compound	system	functional	remark	Arrhenius activation energy of molecular desorption at 250 °C [eV]	log10 of the molecular desorption rate constant in s⁻¹ at 150 °C	log10 of the molecular desorption rate constant in s⁻¹ at 250 °C	log10 of the molecular desorption rate constant in s⁻¹ at 350 °C	log10 of the molecular desorption rate constant in s⁻¹ at 450 °C
amorphous HfO2 with 6.7 F per nm²	tetrakis(ethylmethylamido)hafnium adsorbed, 1.19 nm² cell	transition-state theory on optB88-vdW//r2SCAN+rVV10	not checked against measurements; crowded by its periodic images; one patch of a glass that a learned potential made; the slab has a lower form	2.59	-7.4	-1.5	2.5	5.3